Relaxed structures from a DFT study of interstitial O near the interface of Al2O3 on As-terminated In0.5Ga0.5As(001)

They can include metastable forms and reference structures, such as a clean host or a free molecule. Learned potentials proposed many of the starting structures, and made any amorphous part.

A periodic cell (Al58As56Ga24H4In24O82, charge -2), relaxed in HSE06:
248
Lattice="11.849 0 0 0 11.7451 0 -0.5169 -0.4714 31.2563" pbc="T T T"
As 0.918 0.746 0.224
As 7.951 2.138 0.161
As 4.173 4.74 0.188
As 8.123 7.773 0.264
As 10.661 4.854 0.382
H 5.27 5.775 0.38
As 0.67 6.518 0.479
As 3.453 9.36 0.644
As 9.607 9.72 0.631
In 11.809 2.777 1.554
In 5.743 2.957 1.642
In 5.79 8.75 1.555
Ga 2.656 11.495 1.602
Ga 8.529 0.044 1.705
Ga 2.637 5.735 1.877
Ga 9.015 5.949 1.851
In 11.701 8.625 1.873
As 4.133 1.325 2.998
As 10.09 1.405 3.093
As 7.392 4.422 3.101
As 4.199 7.204 3.171
As 7.267 10.204 3.187
As 1.43 4.134 3.28
As 1.396 10.149 3.297
As 10.153 7.297 3.503
In 5.669 -0.068 4.639
Ga 8.698 2.839 4.58
Ga 2.86 2.736 4.669
In 5.726 5.728 4.688
Ga 2.815 8.649 4.674
In 11.587 11.63 4.667
In 11.735 5.654 4.775
Ga 8.661 8.764 4.763
As 1.428 1.301 6.118
As 7.333 1.366 6.083
As 4.145 10.157 6.138
As 4.189 4.207 6.162
As 10.047 4.229 6.154
As 1.467 7.189 6.169
As 7.294 7.235 6.158
As 10.054 10.184 6.206
Ga 8.677 -0.091 7.623
In 11.69 2.775 7.616
Ga 2.811 5.702 7.618
Ga 8.69 5.749 7.606
In 11.679 8.654 7.633
Ga 2.769 11.587 7.63
In 5.779 2.774 7.663
In 5.728 8.706 7.661
As 4.163 1.293 9.099
As 10.08 1.325 9.081
As 1.421 4.265 9.08
As 7.348 4.29 9.102
As 4.156 7.171 9.083
As 10.065 7.185 9.088
As 1.419 10.122 9.107
As 7.343 10.173 9.105
Ga 2.8 2.794 10.548
In 5.761 -0.139 10.635
Ga 8.737 2.813 10.551
In 5.736 5.737 10.607
In 11.637 5.691 10.582
Ga 2.781 8.61 10.571
Ga 8.708 8.676 10.582
In 11.651 11.584 10.579
As 1.397 1.361 11.986
As 7.371 1.4 12.034
As 1.365 7.167 12.029
As 7.329 7.209 12.049
As 4.212 10.022 12.014
As 4.159 4.232 12.059
As 10.095 4.193 12.084
As 10.069 10.136 12.056
Ga 2.815 -0.171 13.31
Ga 8.664 -0.117 13.532
Ga 2.707 5.663 13.497
Ga 8.688 5.699 13.489
In -0.144 2.745 13.634
In 5.829 2.853 13.597
In -0.21 8.636 13.555
In 5.821 8.672 13.672
As 4.174 1.228 14.785
As 1.445 10.222 14.812
As 4.059 7.098 14.939
As 10.028 7.105 14.954
As 7.554 10.095 15.036
As 10.143 1.238 15.107
As 1.444 4.212 15.122
As 7.362 4.385 15.132
Ga 2.834 8.809 16.279
In 5.692 11.456 16.265
Ga 2.821 2.501 16.41
Ga 8.814 2.837 16.489
In 11.53 5.636 16.52
In -0.063 11.451 16.613
In 5.57 5.753 16.651
Ga 8.966 8.171 16.977
As 0.826 7.845 17.514
As 6.382 8.072 17.609
As 7.318 1.311 17.719
H 8.41 0.256 17.752
As 2.155 0.554 17.772
As 4.598 3.492 17.771
As 4.542 9.718 17.872
O 8.874 6.732 18.1
As 10.872 9.431 18.082
As 10.128 4.211 18.199
H 1.319 7.557 18.92
Al 3.042 3.959 19.44
Al 8.668 5.894 19.597
Al -0.068 3.629 19.827
O 1.442 4.65 19.756
O 6.865 5.918 19.831
O 9.587 11.425 19.782
O 0.062 1.847 19.974
Al 6.875 7.849 19.963
Al 1.645 0.967 20.097
Al 7.457 1.746 20.123
O 6.866 9.631 20.231
O 4.439 0.385 20.373
Al 10.404 1.026 20.405
O 9.139 2.287 20.46
Al 8.258 10.66 20.538
O 3.841 5.17 20.57
O 8.627 7.555 20.614
Al 5.546 10.832 20.586
Al 4.529 2.011 20.749
O 2.761 2.518 20.7
O 6.13 2.81 20.703
O 7.073 0.191 20.909
Al 5.497 5.753 20.875
Al 2.143 5.845 21.037
O 5.427 7.504 21.162
O 1.15 -0.186 21.299
O 8.883 4.941 21.367
O 2.612 7.524 21.433
O 11.254 3.737 21.585
O 0.393 6.355 21.597
Al 9.725 8.296 21.804
Al 9.371 3.319 21.919
O 11.467 8.851 21.918
Al 4.117 8.325 22.04
O 9.065 9.953 21.971
O 4.687 10.053 22.018
O 10.502 0.824 22.222
O 6.339 5.133 22.38
Al 1.039 7.819 22.405
Al 0.611 10.356 22.371
O 4.465 2.695 22.499
Al 6.239 3.327 22.466
O 2.026 4.776 22.499
O 7.842 2.528 22.622
Al 0.226 4.944 22.604
Al 2.748 3.202 22.667
Al 8.076 5.789 22.661
O 1.886 9.381 23.043
O 9.158 7.155 23.08
Al 9.775 11.122 23.056
Al 11.453 1.959 23.236
O 1.292 2.431 23.259
O 10.114 3.039 23.627
Al 4.789 11.012 23.564
O 5.912 0.787 23.748
O 4.057 7.746 23.755
O 11.344 10.762 23.782
Al 7.513 1.466 24
O 8.484 -0.039 24.053
O 3.56 0.557 24.109
O 1.211 7.298 24.111
O 8.375 4.862 24.211
O 6.157 3.237 24.317
O -0.367 5.159 24.286
Al 4.66 2.002 24.407
O 6.097 10.019 24.36
O 3.206 3.297 24.587
O 6.964 6.812 24.608
Al 2.541 8.591 24.559
Al 8.677 7.495 24.779
O 8.918 9.188 24.804
O 3.727 10.006 24.836
O -0.024 1.44 24.921
Al 9.958 4.342 24.851
Al 5.246 7.161 24.9
Al 6.686 4.886 24.968
Al 7.707 10.347 24.96
Al 1.544 2.409 25.153
Al -0.147 -0.233 25.339
O 4.97 5.452 25.262
Al 0.804 6.077 25.333
Al 2.998 -0.263 25.642
O 7.927 1.723 25.757
Al 3.519 4.591 25.801
O 1.318 10.773 25.904
O 2.454 5.928 25.971
O 9.608 6.726 26.016
Al 5.275 9.891 25.979
O 4.934 2.052 26.235
O 1.013 3.706 26.203
O 2.441 1.324 26.262
O 2.193 8.471 26.312
O 9.873 3.491 26.401
O 5.209 8.147 26.368
O 10.346 0.099 26.458
Al 9.534 1.714 26.56
Al 6.571 2.5 26.609
O 6.861 4.257 26.636
O 7.021 10.299 26.595
O 0.303 6.71 26.935
O 4.362 11.146 26.876
Al 10.579 7.524 27.231
O 11.118 9.24 27.242
Al 1.104 9.579 27.319
Al 3.499 2.044 27.504
O 3.446 3.86 27.462
Al 2.138 7.024 27.469
Al 1.122 3.672 27.949
Al 10.604 10.831 27.934
Al 5.173 7.671 28.092
Al 9.682 3.764 28.236
Al 7.66 10.057 28.225
O 9.37 1.985 28.327
O 6.892 2.101 28.289
Al 6.755 4.919 28.262
O 3.808 6.568 28.279
O 6.569 6.645 28.439
O 8.388 8.504 28.361
O 0.44 11.121 28.364
O 1.823 2.128 28.598
O 11.348 4.132 28.631
O 1.768 8.491 28.65
O 9.025 11.16 28.645
Al 4.736 11.258 28.632
O 8.453 4.96 28.728
O 1.68 5.29 28.722
O 4.692 9.213 28.828
O 4.452 1.374 28.876
O 10.337 6.793 28.852
Al 3.603 4.915 28.96
O 6.535 11.231 28.991
Al 7.974 0.871 29.098
O 5.426 4.15 29.135
Al 8.433 6.901 29.091
O 2.964 11.084 29.201
Al 1.521 0.473 29.33
Al -0.087 5.747 29.318
Al 5.696 2.41 29.588
Al 3.035 9.325 29.593
H 9.502 9.45 30.455

A periodic cell (Al58As56Ga24H4In24O82, charge +1, net moment 1 μB), relaxed in HSE06:
248
Lattice="11.849 0 0 0 11.7451 0 -0.5169 -0.4714 31.2563" pbc="T T T"
As 0.908 0.752 0.218
As 7.948 2.079 0.231
As 4.138 4.709 0.187
As 8.138 7.732 0.265
As 10.637 4.847 0.372
H 5.22 5.76 0.386
As 0.642 6.512 0.432
As 9.579 9.707 0.63
As 3.979 9.936 0.65
In 11.782 2.788 1.549
Ga 8.521 0.025 1.733
In 5.726 2.979 1.652
In 5.961 8.631 1.69
Ga 2.597 11.687 1.734
Ga 2.57 5.695 1.833
In 11.663 8.609 1.844
Ga 9.02 5.945 1.862
As 4.135 1.407 3.067
As 10.075 1.42 3.084
As 7.375 4.452 3.078
As 4.107 7.239 3.089
As 1.389 10.135 3.24
As 1.386 4.146 3.285
As 7.294 10.228 3.259
As 10.139 7.315 3.505
Ga 8.679 2.875 4.557
In 5.706 5.787 4.628
In 11.594 11.657 4.626
In 5.65 -0.048 4.663
Ga 2.835 2.804 4.701
Ga 2.795 8.693 4.665
In 11.706 5.679 4.775
Ga 8.682 8.796 4.793
As 1.406 1.332 6.1
As 7.306 1.429 6.054
As 4.167 4.3 6.136
As 10.005 4.265 6.138
As 1.438 7.233 6.136
As 7.261 7.274 6.128
As 4.109 10.19 6.129
As 10.068 10.239 6.194
Ga 2.739 -0.113 7.618
Ga 8.665 -0.015 7.566
In 5.744 2.836 7.625
In 11.65 2.806 7.578
Ga 2.77 5.763 7.591
Ga 8.644 5.788 7.581
In 5.699 8.738 7.631
In 11.667 8.701 7.613
As 1.367 4.316 9.025
As 4.099 7.233 9.047
As 10.022 7.247 9.043
As 7.306 10.265 9.014
As 4.125 1.361 9.068
As 10.044 1.377 9.057
As 7.3 4.338 9.084
As 1.383 10.177 9.092
In 11.626 -0.09 10.548
Ga 2.73 2.851 10.494
Ga 8.694 2.861 10.512
In 11.58 5.732 10.523
In 5.656 5.781 10.548
Ga 2.735 8.665 10.536
Ga 8.675 8.808 10.465
In 5.732 -0.087 10.577
As 7.23 7.386 11.87
As 1.336 1.446 11.972
As 7.357 1.416 12.006
As 4.072 4.281 12.011
As 10.02 4.264 12.04
As 1.314 7.202 11.972
As 4.143 10.114 11.961
As 10.056 10.186 12.016
Ga 8.562 5.884 13.232
Ga 2.739 -0.109 13.281
Ga 8.74 -0.027 13.484
In 5.721 2.833 13.478
Ga 2.616 5.702 13.455
In 11.609 8.661 13.503
In 11.621 2.832 13.608
In 5.703 8.704 13.567
As 4.091 1.277 14.776
As 7.042 4.714 14.779
As 9.899 7.152 14.837
As 1.405 10.249 14.784
As 3.945 7.181 14.882
As 7.362 10.293 14.892
As 10.185 1.255 15.142
As 1.339 4.283 15.123
O 8.409 4.153 15.737
Ga 8.744 8.793 16.294
Ga 2.8 8.878 16.27
In 5.553 -0.192 16.355
Ga 2.744 2.57 16.403
In 11.419 5.762 16.452
In 5.379 5.803 16.567
In -0.053 11.47 16.607
Ga 8.928 2.723 16.707
As 0.693 7.95 17.451
As 6.539 7.985 17.515
As 4.565 3.541 17.716
H 8.306 0.164 17.798
As 2.142 0.596 17.777
As 7.288 1.292 17.808
As 10.618 9.458 17.898
As 4.645 9.607 17.863
As 10.068 4.452 18.327
H 1.03 7.662 18.899
Al 3.05 3.932 19.46
O 9.612 -0.254 19.759
O 1.454 4.637 19.797
O 6.905 5.88 19.837
Al -0.108 3.719 19.922
Al 6.932 7.82 19.908
O 0.026 1.929 20.003
Al 8.66 5.68 19.989
Al 1.594 1.014 20.092
Al 7.479 1.706 20.227
O 6.956 9.591 20.198
O 4.533 0.316 20.339
O 8.798 7.459 20.4
Al 10.42 1.029 20.517
O 9.149 2.309 20.543
Al 8.346 10.646 20.527
O 3.857 5.133 20.592
Al 5.644 10.79 20.644
O 2.781 2.472 20.679
O 6.104 2.761 20.725
Al 4.52 1.918 20.802
Al 5.505 5.726 20.889
O 7.138 0.132 20.988
Al 2.164 5.81 21.077
O 5.474 7.489 21.105
O 1.164 -0.166 21.29
O 2.652 7.49 21.437
O 11.186 3.813 21.646
O 8.771 4.93 21.619
O 0.416 6.35 21.633
Al 9.857 8.222 21.664
O -0.291 8.851 21.863
O 9.154 9.849 21.885
Al 9.355 3.294 22.034
Al 4.161 8.287 22.029
O 4.747 10.005 22.033
O 10.521 0.713 22.294
O 6.268 5.1 22.418
Al 1.096 7.815 22.42
Al 0.663 10.364 22.378
O 4.439 2.613 22.53
Al 6.197 3.302 22.475
O 2.022 4.737 22.537
O 7.806 2.521 22.652
Al 2.737 3.163 22.735
Al 0.223 4.955 22.664
Al 7.947 5.866 22.927
O 9.281 7.145 22.99
O 1.934 9.36 23.064
Al 9.753 10.831 23.224
Al 11.436 1.831 23.332
O 1.268 2.393 23.312
Al 4.804 10.943 23.593
O 10.106 2.959 23.696
O 4.113 7.695 23.739
O 5.91 0.709 23.779
O 11.424 10.7 23.831
O 8.485 -0.008 24.021
Al 7.491 1.45 24.022
O 3.554 0.479 24.131
O 1.245 7.259 24.128
O 6.138 3.124 24.329
O -0.387 5.134 24.344
O 7.101 7.009 24.256
Al 4.653 1.908 24.441
O 8.336 4.828 24.392
O 6.136 9.963 24.379
O 9.054 9.41 24.535
O 3.242 3.264 24.623
Al 8.815 7.69 24.624
Al 2.588 8.532 24.587
Al 5.405 7.158 24.795
Al 9.971 4.256 24.904
O 3.771 9.935 24.874
O -0.004 1.378 25.012
Al 7.716 10.419 24.955
Al 6.692 4.62 25.096
Al 1.553 2.364 25.204
O 5.12 5.453 25.269
Al -0.108 -0.305 25.399
Al 0.835 6.032 25.355
Al 3.032 -0.327 25.681
O 7.922 1.64 25.811
Al 3.612 4.583 25.804
O 2.5 5.878 25.966
O 9.593 6.956 25.957
Al 5.328 9.819 25.998
O 1.366 10.713 25.964
O 1.017 3.67 26.232
O 2.472 1.273 26.288
O 4.955 1.94 26.268
O 5.342 8.061 26.33
O 2.236 8.407 26.359
O 10.351 0.023 26.493
O 9.88 3.427 26.456
Al 9.545 1.642 26.603
O 7.112 10.24 26.595
Al 6.573 2.316 26.739
O 6.831 4.077 26.745
O 4.425 11.078 26.891
O 0.313 6.657 26.956
Al 10.601 7.527 27.235
O 11.162 9.218 27.284
Al 1.146 9.526 27.365
Al 3.52 2.009 27.526
O 3.531 3.825 27.45
Al 2.176 6.943 27.492
Al 1.13 3.63 27.97
Al 10.637 10.797 27.99
Al 5.232 7.583 28.054
Al 9.709 3.684 28.301
Al 6.773 4.807 28.344
O 3.856 6.502 28.276
Al 7.692 10.006 28.254
O 9.393 1.91 28.377
O 6.911 2.001 28.408
O 6.608 6.542 28.433
O 8.382 8.45 28.388
O 0.472 11.087 28.406
O 1.866 2.105 28.614
Al 4.768 11.213 28.643
O 11.374 4.087 28.664
O 1.714 5.26 28.697
O 1.79 8.408 28.71
O 9.057 11.096 28.712
O 8.477 4.884 28.758
O 10.327 6.742 28.819
O 4.719 9.113 28.801
O 4.46 1.313 28.905
Al 3.639 4.854 28.966
O 6.554 11.157 29.017
Al 8.438 6.833 29.066
Al 8.016 0.794 29.191
O 5.44 4.068 29.22
O 2.985 11.012 29.181
Al 1.562 0.442 29.342
Al -0.068 5.734 29.266
Al 3.084 9.255 29.558
Al 5.689 2.326 29.679
H 9.454 9.437 30.45

A periodic cell (Al58As56Ga24H4In24O82, charge -1, net moment 1 μB), relaxed in HSE06:
248
Lattice="11.849 0 0 0 11.7451 0 -0.5169 -0.4714 31.2563" pbc="T T T"
As 0.916 0.74 0.222
As 7.957 2.134 0.178
As 4.171 4.734 0.19
As 8.119 7.763 0.266
As 10.653 4.841 0.385
H 5.268 5.768 0.393
As 0.662 6.505 0.486
As 3.449 9.351 0.642
As 9.601 9.71 0.638
In 5.786 8.741 1.547
In 11.803 2.765 1.553
In 5.734 2.945 1.64
Ga 2.649 11.483 1.6
Ga 8.523 0.033 1.708
Ga 2.63 5.724 1.877
Ga 9.007 5.937 1.851
In 11.693 8.611 1.874
As 4.123 1.314 2.996
As 10.083 1.395 3.096
As 7.381 4.41 3.1
As 4.19 7.196 3.168
As 7.256 10.191 3.187
As 1.421 4.123 3.279
As 1.387 10.136 3.295
As 10.142 7.285 3.505
Ga 8.687 2.827 4.573
In 5.656 11.663 4.632
Ga 2.849 2.722 4.663
In 5.713 5.715 4.68
Ga 2.804 8.636 4.668
In 11.576 11.615 4.66
In 11.722 5.64 4.767
Ga 8.645 8.75 4.756
As 1.415 1.287 6.115
As 7.32 1.352 6.078
As 4.132 10.145 6.134
As 4.176 4.196 6.157
As 10.034 4.217 6.152
As 1.453 7.174 6.165
As 7.282 7.217 6.157
As 10.037 10.173 6.199
Ga 8.664 -0.101 7.611
In 5.764 2.76 7.648
In 11.677 2.762 7.604
Ga 2.796 5.686 7.606
Ga 8.675 5.73 7.599
In 11.654 8.636 7.612
In 5.714 8.691 7.645
Ga 2.753 11.572 7.619
As 4.149 1.28 9.091
As 10.063 1.317 9.076
As 1.408 4.249 9.075
As 7.332 4.266 9.101
As 4.14 7.159 9.072
As 10.048 7.17 9.085
As 1.388 10.108 9.089
As 7.33 10.158 9.094
Ga 2.786 2.776 10.533
Ga 2.746 8.595 10.531
In 5.755 -0.149 10.611
Ga 8.724 2.797 10.551
In 5.716 5.717 10.584
In 11.621 5.672 10.566
Ga 8.684 8.661 10.563
In 11.634 11.577 10.56
As 1.376 1.348 11.977
As 7.366 1.365 12.046
As 4.151 4.208 12.047
As 1.359 7.145 12.01
As 7.318 7.181 12.038
As 4.164 10.028 11.964
As 10.071 10.099 12.046
As 10.078 4.186 12.085
Ga 2.794 -0.176 13.299
Ga 8.736 -0.132 13.508
Ga 2.684 5.628 13.47
Ga 8.679 5.69 13.495
In -0.188 8.621 13.539
In -0.174 2.721 13.617
In 5.833 2.85 13.585
In 5.694 8.579 13.566
As 4.123 1.278 14.76
As 1.449 10.206 14.807
As 4.031 7.042 14.934
As 10.003 7.148 14.944
As 7.186 10.289 14.883
As 10.143 1.202 15.126
As 1.385 4.222 15.096
As 7.373 4.36 15.13
Ga 2.836 8.774 16.243
Ga 2.786 2.571 16.396
In 5.471 -0.148 16.457
Ga 8.806 2.808 16.5
In 11.49 5.64 16.517
In 5.617 5.763 16.632
In -0.023 11.444 16.621
Ga 9.081 8.141 17.06
As 0.848 7.821 17.511
As 6.455 8.119 17.542
As 4.592 3.532 17.741
H 8.335 0.199 17.756
As 2.171 0.603 17.769
As 7.298 1.308 17.765
As 4.524 9.636 17.873
O 8.915 6.698 18.128
As 10.943 9.44 18.134
As 10.113 4.186 18.193
H 1.366 7.522 18.904
Al 3.05 3.964 19.441
Al 8.656 5.887 19.637
Al -0.066 3.642 19.826
O 1.448 4.652 19.75
O 6.847 5.955 19.797
O 9.603 11.441 19.756
Al 6.886 7.876 19.945
O 0.068 1.861 19.989
Al 1.647 0.987 20.101
Al 7.471 1.754 20.181
O 6.881 9.663 20.204
O 4.499 0.385 20.342
Al 10.416 1.027 20.425
O 9.157 2.295 20.473
Al 8.293 10.67 20.535
O 3.845 5.182 20.561
O 8.627 7.574 20.608
O 2.777 2.51 20.677
O 6.122 2.816 20.706
Al 5.604 10.861 20.662
Al 4.532 2.001 20.772
Al 5.494 5.783 20.867
O 7.12 0.196 20.972
Al 2.148 5.855 21.032
O 5.428 7.54 21.134
O 1.173 -0.179 21.297
O 8.851 4.964 21.369
O 2.624 7.534 21.427
O 11.235 3.788 21.564
O 0.404 6.371 21.594
Al 9.745 8.297 21.799
Al 9.38 3.347 21.92
O 11.484 8.865 21.917
Al 4.12 8.345 22.041
O 9.087 9.952 21.958
O 4.71 10.071 22.04
O 10.518 0.794 22.231
O 6.33 5.153 22.364
Al 1.055 7.831 22.405
Al 0.629 10.368 22.378
O 4.459 2.697 22.503
Al 6.232 3.35 22.466
O 2.029 4.781 22.491
O 7.84 2.55 22.609
Al 0.229 4.959 22.602
Al 2.751 3.217 22.703
Al 8.061 5.81 22.696
O 1.911 9.389 23.039
O 9.187 7.156 23.074
Al 9.782 11.087 23.089
Al 11.456 1.927 23.259
O 1.285 2.44 23.264
O 10.128 3.031 23.615
Al 4.798 11.021 23.594
O 5.92 0.799 23.748
O 4.074 7.754 23.75
O 11.368 10.758 23.799
Al 7.519 1.486 23.996
O 8.492 -0.016 24.052
O 3.569 0.564 24.123
O 1.222 7.307 24.108
O 8.386 4.851 24.218
O 6.159 3.251 24.309
O -0.363 5.165 24.286
Al 4.67 2.009 24.419
O 6.112 10.036 24.376
O 3.211 3.307 24.594
O 6.989 6.819 24.556
Al 2.555 8.596 24.566
O 8.941 9.233 24.741
Al 9.973 4.326 24.848
Al 8.701 7.535 24.763
O 3.742 10.01 24.848
O -0.013 1.432 24.939
Al 5.27 7.17 24.888
Al 6.701 4.88 24.985
Al 7.72 10.376 24.97
Al 1.546 2.411 25.17
O 4.992 5.464 25.269
Al 0.809 6.089 25.332
Al -0.136 -0.241 25.362
Al 3.011 -0.259 25.659
O 7.93 1.731 25.76
Al 3.537 4.603 25.809
O 1.337 10.774 25.917
O 2.459 5.929 25.968
O 9.599 6.777 26.022
Al 5.294 9.892 25.996
O 4.946 2.062 26.242
O 1.012 3.706 26.214
O 2.454 1.33 26.272
O 2.207 8.469 26.316
O 9.884 3.489 26.403
O 5.24 8.144 26.363
O 10.348 0.096 26.467
Al 9.537 1.712 26.57
Al 6.58 2.495 26.633
O 6.871 4.253 26.647
O 7.049 10.296 26.606
O 0.305 6.719 26.93
O 4.384 11.153 26.882
Al 10.586 7.539 27.242
O 11.129 9.252 27.248
Al 1.117 9.579 27.328
Al 3.506 2.053 27.517
O 3.457 3.868 27.466
Al 2.144 7.02 27.475
Al 1.13 3.678 27.957
Al 10.616 10.838 27.951
Al 5.186 7.67 28.09
Al 9.694 3.764 28.245
Al 7.676 10.059 28.243
O 9.377 1.987 28.335
O 6.902 2.102 28.309
Al 6.766 4.92 28.273
O 3.821 6.569 28.276
O 6.584 6.647 28.438
O 8.406 8.508 28.372
O 0.454 11.129 28.368
O 1.836 2.135 28.608
O 11.358 4.135 28.641
Al 4.748 11.263 28.641
O 8.465 4.962 28.731
O 1.687 5.305 28.719
O 1.777 8.49 28.654
O 9.038 11.164 28.666
O 4.702 9.212 28.822
O 4.463 1.378 28.884
O 10.348 6.796 28.858
Al 3.615 4.92 28.965
O 6.546 11.232 29.001
Al 7.985 0.872 29.117
O 5.436 4.153 29.145
Al 8.444 6.901 29.093
O 2.976 11.085 29.205
Al 1.534 0.477 29.337
Al -0.078 5.751 29.324
Al 5.702 2.413 29.605
Al 3.047 9.324 29.592
H 9.499 9.442 30.463

A periodic cell (Al58As56Ga24H4In24O82, charge -1, net moment 1 μB), relaxed in HSE06:
248
Lattice="11.849 0 0 0 11.7451 0 -0.5169 -0.4714 31.2563" pbc="T T T"
As 0.902 0.71 0.233
As 7.97 2.115 0.199
As 4.165 4.719 0.207
As 8.122 7.752 0.276
As 10.641 4.808 0.392
H 5.26 5.752 0.423
As 0.646 6.478 0.49
As 9.606 9.696 0.647
As 3.438 9.321 0.655
In 11.798 2.739 1.564
In 5.733 2.917 1.648
In 5.781 8.724 1.556
Ga 2.64 11.456 1.608
Ga 8.527 0.01 1.723
Ga 2.618 5.703 1.886
Ga 9.004 5.91 1.856
In 11.692 8.585 1.879
As 4.121 1.284 2.998
As 10.085 1.367 3.11
As 7.379 4.384 3.105
As 4.188 7.17 3.173
As 7.261 10.161 3.198
As 1.419 4.095 3.288
As 1.385 10.107 3.303
As 10.144 7.256 3.507
Ga 8.685 2.8 4.577
In 5.657 11.635 4.635
Ga 2.851 2.691 4.667
In 5.709 5.686 4.682
Ga 2.805 8.609 4.67
In 11.577 11.583 4.668
In 11.721 5.612 4.775
Ga 8.652 8.713 4.766
As 1.424 1.249 6.119
As 7.325 1.321 6.079
As 4.134 10.114 6.135
As 4.183 4.158 6.159
As 10.036 4.183 6.156
As 1.459 7.145 6.164
As 7.29 7.174 6.159
As 10.049 10.133 6.206
In 11.678 2.721 7.598
Ga 2.803 5.654 7.597
Ga 8.675 5.683 7.611
In 11.676 8.606 7.624
In 5.726 8.659 7.631
Ga 2.762 11.536 7.627
Ga 8.671 11.606 7.605
In 5.772 2.724 7.653
As 4.163 1.24 9.096
As 10.076 1.264 9.072
As 1.412 4.213 9.054
As 7.351 4.2 9.125
As 4.171 7.113 9.053
As 10.044 7.145 9.075
As 1.417 10.068 9.112
As 7.326 10.135 9.082
Ga 2.79 2.745 10.51
In 11.606 5.622 10.53
Ga 2.814 8.555 10.528
Ga 8.682 8.644 10.544
Ga 8.732 2.697 10.577
In 5.731 5.672 10.58
In 11.646 11.538 10.572
In 5.77 11.564 10.628
As 1.388 7.084 11.927
As 1.4 1.322 11.965
As 4.171 4.148 12.031
As 7.329 7.158 12.014
As 4.233 9.97 12.003
As 10.037 10.09 12.043
As 7.39 1.269 12.12
As 10.084 4.123 12.06
Ga 2.839 -0.2 13.267
Ga 2.688 5.578 13.401
Ga 8.679 5.641 13.432
In -0.164 8.576 13.393
In -0.168 2.679 13.605
In 5.844 2.8 13.598
In 5.814 8.569 13.639
Ga 8.72 11.51 13.658
As 1.344 10.249 14.674
As 4.223 1.142 14.783
As 10.153 7.004 14.795
As 3.976 7.068 14.827
As 1.471 4.12 15.064
As 7.306 4.427 15.12
As 10.106 1.271 15.177
As 7.498 9.939 15.186
Ga 2.718 8.816 16.06
Ga 2.848 2.429 16.374
In -0.22 5.601 16.426
In 5.662 11.403 16.412
Ga 8.73 2.921 16.523
In 5.365 5.698 16.573
Ga 9.114 8.36 16.556
In -0.062 11.447 16.576
As 0.835 7.829 17.398
As 2.125 0.523 17.738
As 4.583 3.463 17.736
O 8.315 7.204 17.736
H 8.445 0.314 17.79
As 7.312 1.327 17.792
As 4.081 9.832 17.824
As 5.625 7.977 17.875
As 10.885 9.392 17.965
As 10.093 4.444 18.214
H 1.384 7.589 18.789
Al 8.627 6.264 19.156
Al 3.059 3.979 19.432
O 9.679 -0.281 19.745
O 1.464 4.69 19.765
O 6.938 6.049 19.788
O 0.046 1.955 19.864
Al -0.092 3.744 19.884
Al 1.611 1.044 20.036
Al 6.847 7.955 19.962
Al 7.488 1.795 20.215
O 6.899 9.733 20.152
O 4.578 0.394 20.356
Al 10.445 1.083 20.402
O 8.743 7.703 20.376
O 9.173 2.333 20.476
O 3.89 5.205 20.535
Al 8.354 10.695 20.491
O 2.788 2.491 20.558
O 6.117 2.827 20.724
Al 4.519 2.014 20.774
Al 5.558 5.803 20.84
Al 5.693 10.926 20.767
O 7.209 0.222 21.02
Al 2.196 5.871 21.046
O 1.097 -0.112 21.24
O 5.496 7.552 21.226
O 2.659 7.554 21.436
O 8.982 4.913 21.515
O 0.435 6.374 21.599
O 11.339 3.701 21.663
Al 9.751 8.315 21.728
O -0.349 8.874 21.862
O 9.108 9.979 21.936
Al 9.384 3.313 21.992
Al 4.154 8.356 22.079
O 4.756 10.09 22.076
O 10.52 0.888 22.222
O 6.355 5.149 22.338
Al 0.623 10.399 22.328
Al 1.071 7.862 22.383
O 4.435 2.715 22.503
Al 6.231 3.356 22.485
O 2.076 4.826 22.523
O 7.83 2.525 22.634
Al 0.259 4.982 22.634
Al 8.094 5.75 22.684
Al 2.789 3.289 22.844
O 9.056 7.23 22.996
O 1.914 9.437 23.01
Al 9.788 11.163 23.033
Al -0.368 2.024 23.248
O 1.332 2.473 23.315
Al 4.801 11.04 23.634
O 10.116 3.053 23.696
O 11.354 10.775 23.748
O 5.922 0.815 23.766
O 4.06 7.777 23.783
Al 7.532 1.47 24.019
O 8.505 -0.029 24.061
O 1.207 7.371 24.101
O 3.578 0.587 24.163
O 6.134 3.289 24.322
O 8.368 4.899 24.279
O -0.343 5.194 24.309
O 6.117 10.055 24.407
Al 4.688 2.021 24.466
O 6.951 6.833 24.649
Al 2.54 8.645 24.565
O 3.236 3.322 24.657
Al 8.668 7.51 24.748
O 8.937 9.196 24.816
O -0.004 1.428 24.914
Al 9.966 4.391 24.898
Al 5.241 7.188 24.939
O 3.741 10.031 24.863
Al 6.683 4.915 25.028
Al 7.739 10.361 24.992
Al 1.538 2.389 25.217
Al -0.15 -0.243 25.323
O 4.963 5.484 25.319
Al 0.788 6.175 25.335
Al 3.008 -0.253 25.686
O 7.932 1.738 25.774
Al 3.519 4.623 25.865
O 1.322 10.772 25.894
O 2.42 5.933 25.982
O 9.644 6.738 25.964
Al 5.305 9.91 26.026
O 2.457 1.322 26.318
O 4.958 2.055 26.279
O 1.007 3.663 26.266
O 2.199 8.477 26.318
O 9.877 3.515 26.438
O 5.215 8.172 26.405
O 10.355 0.113 26.459
Al 9.549 1.735 26.573
O 7.053 10.316 26.626
Al 6.59 2.5 26.665
O 6.855 4.258 26.679
O 4.376 11.15 26.915
O 0.293 6.752 26.951
Al 10.551 7.551 27.234
O 11.118 9.262 27.245
Al 1.105 9.583 27.324
O 3.46 3.87 27.505
Al 2.133 7.031 27.492
Al 3.512 2.053 27.557
Al 10.623 10.854 27.941
Al 1.122 3.668 27.999
Al 5.175 7.679 28.123
O 9.385 1.983 28.345
O 6.912 2.103 28.338
Al 9.689 3.765 28.276
Al 6.756 4.927 28.303
O 3.811 6.571 28.292
O 8.42 8.493 28.348
Al 7.691 10.053 28.251
O 0.464 11.133 28.363
O 6.572 6.654 28.466
O 1.845 2.136 28.654
O 11.353 4.136 28.675
O 1.679 5.314 28.733
O 1.773 8.503 28.658
O 9.05 11.158 28.672
Al 4.753 11.257 28.675
O 8.456 4.966 28.755
O 4.474 1.375 28.916
O 10.336 6.795 28.852
O 4.699 9.218 28.865
Al 3.607 4.927 28.997
O 6.558 11.22 29.023
Al 7.996 0.864 29.131
Al 8.441 6.9 29.111
O 5.437 4.153 29.18
O 2.979 11.09 29.241
Al -0.084 5.764 29.321
Al 1.533 0.472 29.358
Al 5.712 2.413 29.634
Al 3.035 9.328 29.614
H 9.504 9.429 30.472
